Simulation summary

Crystal  Space group  Case  Functional  Remark  Result
1T-HfS2  P-3m1  Bi on Hf's site  DD-RSH-CAM  a further charge may be stable; this method missed its lab check  highest stable defect charge state 0.00 e; minimum stable charge q_min -1 e
CHCHCHCHCC adsorbed on the Rh (100) facet  -  -  r2SCAN+rVV10//rev-vdW-DF2  the same calculation in rev-vdW-DF2 missed its lab check  formation energy ΔE_f with respect to gaseous CH4 and H2 5.65 eV
*CH3OH → *CH2OH + *H on Ru(0001) predosed with oxygen to 11.8 atoms nm⁻²  -  lateral cell area: 1.02 nm²  optB88-vdW//rev-vdW-DF2  not checked against measurements  energy of reaction with all species adsorbed separately 0.76 eV
In-La co-doped wurtzite AlN with 16.7% In and 16.7% La on the cation sites  -  0 GPa, Al32In8La8N48 quasirandom supercell, single configuration  DFT (r2SCAN)  the same calculation in HSE06 missed its lab check  computed bandgap energy (counting any defect levels) 2.05 eV
InP  No. 216  missing indium atom at the phosphorus-terminated core of the 30° Shockley partial, Burgers vector 1/6⟨112⟩, line along ⟨110⟩, glide plane (111), core structure: glide set, with its core atoms paired along the line, one defect per 16.7 Å of line  HSE06 on r2SCAN geometries  the same calculation in r2SCAN missed its lab check in Si; includes the potential of a charged line, which depends on the cell; a neighbour fills the vacancy at the core or in the bulk  binding energy to the dislocation (positive = attractive) at a Fermi level 0.55 eV above the VBM 0.96 eV; binding energy to the dislocation (positive = attractive) at a Fermi level 1.29 eV above the VBM 1.16 eV
fourth transition state in the aqueous cleavage of the Si-N bond of Si(NH2)2-NH in the ring Si(NH2)2NH(SiH2NH)3 (a cluster model of silicon nitride) by HF with H3O⁺  -  3 further explicit waters, etchant at 1 mol/L, its parts already together, associative path; at this point: Si-F forms  ωB97M-V/SMD//B3LYP-D4  -  WBI(Si–N_leaving) 0.50; partial charge on the central Si from IAO population analysis 1.75 e; charge of the departing N atom in the intrinsic atomic orbital basis -0.93 e; Wiberg bond index of the forming Si–F bond 0.11
monolayer MoS2, with one top S in 16 missing  -  reaction H2 → H* + H* (dissociative adsorption), lateral cell size 1.40 nm²  r2SCAN+rVV10  a much lower form of the product may exist; a structure isn't fully relaxed; charges from the smooth valence density  total Bader charge of the atoms that came from the gas (after the step, with any gaseous product gone) -0.30 e
H3PO4 attack on the phosphosilicate glass (PSG) model cluster PO(OH)2-OPO(OH)2 in water with rupture of the P–O bond  -  associative pathway, 3 additional explicit waters, etchant concentration 1 mol/L  ωB97M-V/C-PCM//B3LYP-D4  this method missed its lab check; the change with temperature is unreliable  log10 k (Eyring, per bond, k in s⁻¹, 80 °C, 1 M etchant) -2.4; log10 k (Eyring, per bond, k in s⁻¹, 160 °C, 1 M etchant) -1.2
SiHCl3* → SiHCl2* + Cl* step on RhSi(011) with Si termination, MnP prototype, axes b < a < c, and 10.1 F per nm² preadsorbed  -  lateral cell area: 1.58 nm²  RPBE//rev-vdW-DF2  the layer has a lower arrangement that the search missed; the surface itself rearranges; counts from the reactant's rearranged layer; the top may be too high, as its layer is in a higher form than the reactant's; may include a further rebuilding of the surface; the clean surface's value is doubtful; it binds differently on the clean surface  transition-state destabilization relative to the clean surface, both energies referenced to the gas (positive = less stable) 2.82 eV
initially adsorbate-free hexagonal La2O3(0001) bearing 5.8 adsorbed HCl per nm²  -  A = 1.20 nm² per surface cell  r2SCAN+rVV10  a rebuilt layer, which a real surface needn't reach; from a provisional projection  ⟨ICOHP⟩ of intact La–O back bonds, before modification, surface La sites taking up 2 added Cl -3.33 eV; average La-O back-bond ICOHP after surface modification (unbroken bonds, surface La with 2 added Cl) -2.92 eV
SiO2(101) (α-cristobalite, 4.9 single silanols/nm²)  -  reaction O-AlH2(NEtMe2)* + NH3 → O-AlH(NH2)(NEtMe2)* + H2 (co-reactant's ligand exchange; following O-H* + AlH3(NEtMe2) → O-AlH2(NEtMe2)* + H2; the grafted Al is bonded to one O of the surface), lateral cell size 1.63 nm²  HSE06-D3(BJ)//r2SCAN+rVV10  -  computed gap between the highest occupied and lowest unoccupied levels of the unreacted thin slab (surface states included) 6.37 eV; E_HOMO − E_vac of the slab before the reaction step -7.16 eV; vacuum-aligned lowest empty level of the slab before the surface reaction -0.79 eV; computed transition-state bandgap of the thin slab with surface states included 6.44 eV; computed thin-slab band gap including surface states after the reaction and removal of any gaseous product 6.09 eV; slab HOMO energy vs. vacuum after reaction (any gas-phase product removed) -6.74 eV
SiO2 on biaxially strained Si0.75Ge0.25(110) (in-plane lattice constant of Si)  -  Si dangling bond (backed by three Si, a centre of the Pb family) near the interface, 0.9 Å into the Si0.75Ge0.25 from interface 1, total charge 0, reaction: Si• + H2S → Si-SH + H  LC-ωPBE  one path at one site in one model; the bonds that change differ from those named; the released atom ends up bonded, not free; the products have a lower arrangement; not checked against measurements  E_a,rev 0.86 eV
hydroxylated bixbyite In2O3(111), OH_br density = 3.4 nm⁻² (br = bridging)  -  reaction OH* + EtOH → OEt* + H2O (surface group's replacement), lateral cell area of 1.78 nm²  ωB97M-V//r2SCAN+rVV10  not checked against measurements; the barrier may be largely the molecule's release from another site  E_a from the adsorbed state 0.51 eV; apparent barrier referenced to separated reactants -0.73 eV; reverse barrier relative to an intermediate state 0.27 eV; effective energy barrier including the desorption step (largest climb from any state to any later state) 1.09 eV
bare rutile GeO2(110)  -  ordered monolayer of the phosphonic acid C10H6F17O3P (R-PO(OH)2 → RPO3H* + H*, R = 1H,1H,2H,2H-perfluorodecyl, H* on a surface anion), packing density 2.24 molecules/nm², 2 per supercell  r2SCAN+rVV10 on rev-vdW-DF2 geometries  not checked against measurements; sensitive to the slab's thickness; protons moved, so the layer isn't quite the equation's product  energy change per molecule on reaction of the gas with the uncoated surface (negative if energy is released) -4.27 eV
Mn substituting for Si at the Σ3 (112)[1-10] symmetric tilt grain boundary in fluorite CoSi2  -  0.96 solute atoms per nm²  LDA + Landauer transport  the same calculation in r2SCAN missed its lab check on pure metals' clean boundaries; what a magnetic solute adds depends strongly on the functional; may not be converged  segregation-induced change in GB specific resistance 0.12 fΩ m²; specific resistance 1.70 fΩ m²; mean electron reflectivity 58.3 %; Landauer conductance divided by cross-sectional area 0.3419 ×10¹⁵ S/m²
aqueous-phase [Ce(C4H5NO4)(H2O)6]+  -  tricapped trigonal prismatic, doublet, ligand bound by 1 amine N and 2 carboxyl O; ligand, in any protonation state: iminodiacetate  B3LYP-D4/C-PCM with no outer waters  a structure keeps a stray imaginary mode  cerium–carboxyl oxygen bond length 2.437 Å; Ce-N(amino) bond length 2.711 Å; shortest Ce–O(water) distance 2.619 Å; length of the longest cerium–water bond 2.657 Å